{"formula": "C vacancy near the interface of SiO2 on 4H-SiC(1-100)", "case": "interface 1, 5.6 Å deep in SiC (4H polytype), site with Si coordination number 4", "xc": "HSE06", "remark": "one site in one model", "net spin moment (charge state -4) [μB]": 0.00, "shortest distance across the vacancy, Si-Si (charge state -4) [Å]": 2.40}
{"formula": "near-interface Al_Ga with added F in a-SiO2/a-InGaZnO4 (model 2)", "case": "2.3 Å from interface 1 on the amorphous InGaZnO4 side", "xc": "HSE06", "remark": "one site in one model; the passivant doesn't stay bonded at the defect", "net spin moment (charge state -1) [μB]": 0.00}
{"formula": "missing O atom with F added, near the boundary of amorphous Al2O3 on amorphous InGaZnO4", "case": "1.5 Å from interface 1 on the amorphous InGaZnO4 side", "xc": "HSE06", "remark": "one site in one model", "net spin moment (charge state +1) [μB]": 0.00, "length of the F atom's shortest bond, to Ga (charge state +1) [Å]": 1.91, "intrinsic atomic orbital (IAO) charge of the F atom (charge state +1) [e]": -0.51}
{"formula": "structural model 4 of the Si(001)/SiO2 interface", "case": "Si dangling bond (backed by three Si, a model of the Pb1 centre) near the interface, z = 0.8 Å into Si, with z = 0 at interface 2", "xc": "HSE06", "remark": "one site in one model", "net spin moment (charge state 0) [μB]": 1, "length of the Si atom's shortest bond, to Si (charge state 0) [Å]": 2.373, "intrinsic atomic orbital (IAO) charge of the Si atom (charge state 0) [e]": -0.09, "largest Hirshfeld spin of one atom, on Si (charge state 0) [μB]": 0.60}